{"compound": "a-Al₂O₃ (7.2 OH/nm²)", "system": "reaction [C4H12NSi]* + Mo(MeCp)(CO)2(NO) → [C4H12NSi]Mo(MeCp)(CO)(NO)* + CO (Mo(MeCp)(CO)2(NO) = dicarbonyl(methylcyclopentadienyl)(nitrosyl)molybdenum) at a full inhibitor layer of bis(dimethylamino)dimethylsilane (bound by SiMe2(NMe2)2 + H* → SiC4H12N* + C2H7N; 1.8 per nm²), 1.11 nm² cell, gas at 10 Pa", "method": "transition-state theory on rev-vdW-DF2//r²SCAN+rVV10", "remark": "not checked against measurements; an unconfirmed saddle; one patch of a glass that a learned potential made; the slab has a lower form; with estimated vibrations", "common logarithm of the net per-site reaction rate in s⁻¹ at 150 °C, competition from other reactions ignored": -20.4, "common logarithm of the net per-site reaction rate in s⁻¹ at 250 °C, competition from other reactions ignored": -17.1, "common logarithm of the net per-site reaction rate in s⁻¹ at 350 °C, competition from other reactions ignored": -14.7}
{"compound": "gas-phase dissociation InH(OMe)2 → In(OMe)2 + H", "method": "r²SCAN-D4//ωB97X-D3(BJ)", "remark": "not checked against measurements", "ΔE_diss(0 K) [eV]": 2.67}